DFT results

r2SCAN on r2SCAN+rVV10 geometries run on unsupported (112) nanosheet comprising 8 cationic layers of t-ZrO2 (P42/nmc), indexed on a 3.6 × 3.6 × 5.2 Å cell, with 1 × (3 O replaced by 2 N) on each face per 37 Å² cell (remark: not checked against measurements) finished: E_rel of the parent crystal (reference: bulk monoclinic P21/c) = 79.8 meV per cation
r2SCAN+SOC run on Lu7Te (Cmcm), r2SCAN structure, axes a < b < c (remark: a lower, magnetic state may exist) finished: a-axis ρ₀λ figure of merit in the constant-mean-free-path approximation = 12.7 ×10⁻¹⁶ Ω m², ρ₀λ product along b (constant mean free path approximation) = 63.9 ×10⁻¹⁶ Ω m², c-axis ρ₀λ figure of merit in the constant-mean-free-path approximation = 87.5 ×10⁻¹⁶ Ω m², resistivity scaling figure of merit ρλ (constant-λ approximation, from orientation-averaged σ) = 28.3 ×10⁻¹⁶ Ω m²
LAK + Boltzmann transport with a constant mean free path run on LuCu2 (Imma), r2SCAN structure, axes a < b < c (remark: the same calculation in r2SCAN missed its lab check) finished: effective carrier density derived from the magnitude of the averaged Hall coefficient at 295 K = 13.4 ×10²² cm⁻³, Hall mobility μH at 295 K per nanometer of mean free path = 0.413 cm²/(V s)
transition-state theory on RPBE with r2SCAN+rVV10's prefactor run on isolated Cu adatom on a pseudomorphic Al monolayer on Ru(0001) (remark: not checked against measurements; the added element's arrangement is assumed) finished: jump rate per path along the easiest diffusion direction at 25 °C = 7.9e+10 s⁻¹
LDA on r2SCAN+rVV10 geometries run on La in place of Hf paired with a vacancy of O at the 180° domain wall on (100) in polar orthorhombic (Pca21) Hf0.5Zr0.5O2, with the tetragonal pattern reversed and the polar layers in register, cations ordered in planes that alternate along c, charge +1, defect at (0, 0, 0) and (0.25, -0.25, -0.25) of the non-polar parent's cell, 3-fold O site, one defect per 51 Å² of wall (remark: not checked against measurements; the defect partly reverses its neighbours; the defect changes its form as the wall passes; a layer can be half reversed, so the wall's places are only nominal; the wall doesn't stay at some places; the wall slides freely from some places; uncorrected for its images' field, which can attract the wall) finished: E_bind (defect–wall, positive when attractive) = 0.759 eV
HSE run on a-In-Ga-Zn-O (In:Ga:Zn = 1:1:4) containing an H_i defect, mean over samples, Fermi level at the conduction band minimum, against ½H2 (remark: a learned potential made the glass; the activation energy is too high, to judge by measurements) finished: E_f + Em (lowest formation energy, long-range migration barrier), q = +1 = 0.30 eV
CCSD(T)//ωB97X-D3(BJ) run on gas-phase dissociation GeEt2 → GeEt + C2H5 (remark: not checked against measurements) finished: ΔE_diss(0 K) = 2.59 eV
HSE run on Ti on N's site in free-standing monolayer h-BN finished: equilibrium charge state at midgap = 0.00 e, highest accessible stable charge state q = 1 e, lowest stable charge state = -1 e
rev-vdW-DF2 run on adlayer of EtCp on Si-terminated IrSi(011) (axes b < a < c), 1.57 nm² cell (remark: not checked against measurements) finished: average formation energy per adsorbate at a coverage of 0.6 nm⁻², relative to gas-phase CH4 and H2 = 5.79 eV, average formation energy per adsorbate at a coverage of 1.3 nm⁻², relative to gas-phase CH4 and H2 = 5.76 eV, average formation energy per adsorbate at a coverage of 1.9 nm⁻², relative to gas-phase CH4 and H2 = 5.76 eV, average formation energy per adsorbate at a coverage of 2.5 nm⁻², relative to gas-phase CH4 and H2 = 5.74 eV, average formation energy per adsorbate at a coverage of 3.2 nm⁻², relative to gas-phase CH4 and H2 = 5.97 eV, average formation energy per adsorbate at a coverage of 3.8 nm⁻², relative to gas-phase CH4 and H2 = 6.21 eV
DFT-LDA run on perovskite cell of 8 SrTiO3 units with co-substitution of 1 Sr by La and 1 Ti by Sc, one quasi-random cell, stress-free, space group R3, pseudocubic axes a ≤ b ≤ c, single domain at 0 K and fixed strain (remark: the same calculation in r2SCAN+rVV10 missed its lab check; a very soft mode makes the permittivity uncertain along one axis; the cell is polar, so this may be a frozen ferroelectric's response; its symmetry isn't settled; omits the quantum motion that keeps real SrTiO3 non-polar) finished: isotropic average of the static dielectric tensor = 143, static εr (E ∥ a) = 143, b-axis static dielectric constant = 143, c-axis static dielectric constant = 143
r²SCAN run on CuAl2 (I4/mcm), Ar interstitial defect, most stable site, Ar next to 8 Al and 4 Cu, host Al displaced off the lattice sites finished: ħω_min of the three Ar normal modes (frozen host) = 12 meV, Ar vibrational energy ħω (middle of three modes, frozen host lattice) = 27 meV, ħω_max of the three Ar modes (fixed host) = 27 meV
r2SCAN+rVV10 run on a (100) superlattice of rutile TiO2 and SiO2, 1 and 3 cation planes in turn, stress-free, space group P2/m (remark: not checked against measurements) finished: effective number of neighbours coordinating silicon = 6, largest deviation of Si from its ideal lattice site = 0.11 angstrom, largest deviation of O from its ideal lattice site = 0.15 angstrom
ωB97X-D3(BJ) run on gas-phase reaction HfCpCl3 + SiH(OSiH3)3 → Hf(Si(OSiH3)3)CpCl2 + HCl, second reactant: a molecular model of a hydride; surface modeled: silica (remark: another of the model's groups binds in the highest saddle, which may lie too low) finished: ΔS‡(298 K, 1 bar) relative to separated reactants on the singlet surface = -220.4 J/(mol K), zero-point energy of the singlet transition state relative to the separated reactants = -1.5 kJ/mol
RPBE//r2SCAN+rVV10 run on amorphous Si2N2O with NH2, OH and NH surface densities of 1.7, 3.4 and 3.4 nm⁻², respectively, etch step (*NH)2(*O)Si(OH) + H2O(g) → (*NH)(*O)Si(OH)2 + *NH2 (H2O breaking the Si-N back bond), at the Si that starts bonded to O at 1.62, O at 1.66, N at 1.70 and N at 1.73 Å, whose 1.73 Å bond breaks, 1.18 nm² cell (remark: r2SCAN+rVV10 missed its lab check on barriers; its edge-sharing tetrahedra may be unusually reactive; one patch of a glass that a learned potential made; one site of one small amorphous model; the surface is metastable, as it has a lower form) finished: activation energy from the adsorbed state = 1.49 eV, transition-state energy relative to the separated reactants = 1.21 eV, back-reaction barrier = 1.33 eV
r2SCAN on HSE06 geometries run on diamond cubic Si (Fd-3m), Zn on Si's site next to interstitial C, charge -1, spin 1/2, about C2v symmetry, nucleus: Si with 4 Si at 2.33 to 2.36 Å, 3.19 Å from the atom with the most spin, mean of 4 alike (remark: a lower, rearranged state exists) finished: atomic spin population (Voronoi partitioning) = 0.030 electrons
scalar-relativistic LDA run on isolated neutral Br–Rh atom pair, lowest electronic state found, relative to the separate atoms (remark: not checked against measurements) finished: interatomic potential at 0.9 Å = 284.4 eV, interatomic potential at 1 Å = 174.9 eV, interatomic potential at 1.1 Å = 107.1 eV, interatomic potential at 1.2 Å = 65.08 eV, interatomic potential at 1.3 Å = 39.09 eV, interatomic potential at 1.4 Å = 22.77 eV